Zn2IrMg (P4/mmm, #123) | DFT (r2SCAN) | in-plane ρ0 × λ (⊥ c) 8.806 10⁻¹⁶ Ω m² | ρλ product along [001] 8.042 10⁻¹⁶ Ω m²
ZrSc4Mg (P4/mmm, #123) | DFT-PBEsol | in-plane ρ0 × λ (⊥ c) 12.42 10⁻¹⁶ Ω m² | ρλ product along [001] 28.60 10⁻¹⁶ Ω m² | Poisson's ratio from the Hill-averaged bulk and shear moduli 0.278 | polycrystalline longitudinal elastic wave velocity vl 5.311 km/s | vt (polycrystal) 2.943 km/s | ΘD (elastic) 343.1 K